Simulation summary

When a 3-atom Bi cluster on bare GaAs(110) (lowest heaped or upright form) is calculated with r²SCAN+rVV10, the minimum Bi–Bi distance within the cluster is 2.89 Å, the shortest bond length to surface As is 2.69 Å, the Σq_Bader over the cluster atoms is 0.17 e, the Hirshfeld-partitioned net spin moment on the supported cluster is 0.7 Bohr magnetons and the cluster–substrate binding energy excluding the relaxation of the detached cluster (positive = bound) is 2.72 eV. When the reaction Ru(acac)2(CO)2* + O* → Ru(acac)2(CO)* + CO2* on Ru(10-15) (acac: acetylacetonate) is calculated with RPBE//rev-vdW-DF2 (remark: a lower path, on which other bonds change too, may exist; the barrier may be far too high, as the path may not begin at the reactant's lowest pose; only an estimate, as no saddle converged), the activation energy relative to the separately adsorbed reactants is 2.26 eV. When the step in which adsorbed Hf(CH₃)₂ and adsorbed H react to give adsorbed Hf(CH₃) and adsorbed CH₄ on Hf/N-terminated HfN(100) is calculated with r²SCAN+rVV10//rev-vdW-DF2 (remark: this method puts whole depositions too far uphill), the reaction energy with each species adsorbed separately is 1.31 eV. We ran LAK on r²SCAN geometries on a Ga atom (bonded to 4 O; 3.71 Å from the defect) at interstitial H (charge +1; as a hydroxyl; nearest metals Ga at 2.4 Å, Ga at 2.4 Å, Ga at 2.8 Å, Zn at 2.9 Å and Ga at 3.0 Å) in amorphous Ga-Zn-O with Ga:Zn = 5:1 (remark: such values missed their lab check; a learned potential made the glass) and found that its ⁷¹Ga QCC (C_Q) is 10.1 MHz. When gaseous NiMe2(tmeda) (name: dimethyl(tetramethylethylenediamine)nickel) is calculated with r²SCAN-D4//ωB97X-D3(BJ) (remark: not checked against measurements), the vertical IP is 5.79 eV, the IP_ad is 5.63 eV, the adiabatic electron affinity for forming the anion as weakly bound fragments is -0.30 eV and the VDE of the anion (dissociated into weakly bound fragments) is 1.77 eV. We ran rev-vdW-DF2 on the band of the free N-H stretch of hydrogen-bonded NH2 bonded to Si (the higher in wavenumber of 2 such; one mode per cell) at the reacting site after the step N-HfCl(NH2)2* + NH3 → N-Hf(NH2)3* + HCl (earlier: HfCl4 binds at N-H and loses Cl as HCl, then NH3 replaces the grafted group's Cl with NH2, releasing HCl (twice)) on β-Si₃N₄(0001) with surface densities of 6.0 nm⁻² for NH₂ and 6.0 nm⁻² for NH (cell area 1.5 nm²) (remark: such values missed their lab check in r2SCAN+rVV10; the product may have lower forms) and found that its wave number (harmonic) is 3438 cm^-1. When rutile GeO₂ (P42/mnm) doped with Ti on 4.17% of the Ge sites (1.5×10²¹ cm⁻³) (periodic dopants in charge state q = 0, undoped lattice parameters from r2SCAN, w/o SOC) is calculated with r²SCAN (remark: not checked against measurements), the conduction band velocity renormalization v/v_undoped at the nominal Fermi level for one electron per dopant (corrected for Brillouin-zone folding) is 0.95, the spectral weight of the unfolded conduction band at the level corresponding to one electron per dopant is 94 %, the proportion of conduction-band wavefunction weight on Ti sites at EF assuming one electron per dopant is 1.2 % and the contribution of the replaced host atom to the conduction band before doping, at the Fermi level for one electron per dopant is 2.3 %. We ran ωB97M-V/SMD//B3LYP-D4 on the first intermediate in the aqueous oxidation of the Si-Sn bond of SiH3-SnH3 (a cluster model of SiGeSn) by HO2⁻ (3 further explicit waters, etchant at 1 mol/L, multistep oxidation; at this point: adduct) and found that its Si(central)–Sn(leaving) Wiberg index is 0.89, its intrinsic atomic orbital (IAO) charge on the Si center is 0.49 e, its intrinsic atomic orbital (IAO) charge of the departing tin is 0.40 e and its Si-O WBO (newly formed bond) is 0.34. When an ordered monolayer of the carboxylic acid C12H22O2 (R-COOH → RCOO* + ½ H2, R = undec-10-enyl) on bare (110) surface of RuAl (coverage 3.99 molecules nm⁻², 1 per surface cell) is calculated with rev-vdW-DF2 (remark: this kind of calculation missed its lab check; r2SCAN+rVV10's magnetism here may be an artefact; such tilts were far too large), the chain tilt with respect to the substrate normal is 45 deg. When diffusion of the pair of substitutional Si and a vacancy on Al sites along the (112)[1-10] symmetric tilt grain boundary in θ-CuAl2 is calculated with r²SCAN (remark: not checked against measurements; the defect's lowest form includes an antisite, and might come apart), the defect segregation energy, E_seg, from the CuAl₂ bulk to the boundary (negative for attraction) is -1.13 eV. When the recoil ejection of HfCl from the surface of amorphous HfO₂ with 6.7 OH per nm², then with OH replaced by Cl at 5.0 per nm² (collective outward surface-normal kick of HfCl, 3 Hf-O and 2 Hf-Cl substrate bonds, Hf 2.36 Å below the highest atom, 1.19 nm² cell, 0 K) is calculated with r²SCAN (remark: not checked against measurements; a learned potential made the glass), the unrelaxed removal energy of neutral HfCl (all atoms fixed) is 18.92 eV. We ran GGA-PBEsol on indium arsenide [No. 216] (biaxial tension, εxx = εyy, σzz = 0, z ⊥ (100)) and found that its average in-plane true stress at 0.8% biaxial strain is 0.57 GPa, its average in-plane true stress at 2% biaxial strain is 1.38 GPa, its average in-plane true stress at 4% biaxial strain is 2.58 GPa, its average in-plane true stress at 6% biaxial strain is 3.60 GPa, its average in-plane true stress at 8% biaxial strain is 4.50 GPa and its average in-plane true stress at 10% biaxial strain is 5.26 GPa.